Calculations on neutral V_Sc in ScRhCu₂ (space group P4/mmm, #123) (supercell of 32 atoms) with hybrid DFT (HSE06) yield a density of states within about 0.4 eV of the Fermi energy of 0.182 states/eV per atom. With hybrid DFT (HSE06), we obtain for Ni_Co in Ta₂CrCo₃ (space group R3̄m, #166) (on 1 of 12 sublattice sites) a density of states within about 0.4 eV of the Fermi energy of 0.600 states/eV per atom. With DFT (r2SCAN), we obtain for Ta_Ti in Ti₂Ni₂Ag (space group P4/mbm, #127) (on 1 of 12 sublattice sites) a density of states within about 0.4 eV of the Fermi energy of 0.753 states/eV per atom. With hybrid DFT (HSE06), we obtain for Ca₂IrRhZn₄ (space group Amm2, #38) a density of states within about 0.4 eV of the Fermi energy of 0.353 states/eV per atom and an ω_max(Γ) of the simulation cell of 205.5 cm^-1. With HSEsol, we obtain for Zr2FeAl3 (space group R-3m) a density of states within about 0.4 eV of the Fermi energy of 0.586 states/eV per atom, a spin polarisation in the vicinity of the Fermi level of 6.16 % and a maximum local spin moment of 3.062 Bohr magnetons. With DFT (r2SCAN), we obtain for neutral Ti_Hf in HfTiMo₂N₂ (space group Pm, #6) (supercell of 24 atoms) a density of states within about 0.4 eV of the Fermi energy of 0.455 states/eV per atom. Calculations on a neutral Al vacancy in CaMgAl (space group C2/m) (36-atom cell) with r2SCAN+D4 yield a density of states within about 0.4 eV of the Fermi energy of 0.524 states/eV per atom. Calculations on neutral Cᵢ in Zr₄InSiC₂ (space group P6̄m2, #187) (supercell of 32 atoms) with rev-vdW-DF2 yield a density of states within about 0.4 eV of the Fermi energy of 0.348 states/eV per atom. With hybrid DFT (HSE06), we obtain for neutral V_Ge in Ca₃Ga₂Ge₂ (space group Immm, #71) (supercell of 35 atoms) a density of states within about 0.4 eV of the Fermi energy of 0.274 states/eV per atom. Calculations on a neutral Ba-on-Sr antisite in BaSr4Ca4 (space group I4/mmm) (27-atom cell) with hybrid DFT (HSE06) yield a density of states within about 0.4 eV of the Fermi energy of 0.987 states/eV per atom. With hybrid DFT (HSE06), we obtain for neutral V_Ir in IrPtCuAl (space group F4̄3m, #216) (supercell of 32 atoms) a density of states within about 0.4 eV of the Fermi energy of 0.246 states/eV per atom. Calculations on Pt_Ir in Ba₂IrO₆ (space group P6₃mc, #186) (on 1 of 4 sublattice sites) with hybrid DFT (HSE06) (remark: doubtful: the cell isn't fully relaxed) yield a density of states within about 0.4 eV of the Fermi energy of 0.492 states/eV per atom.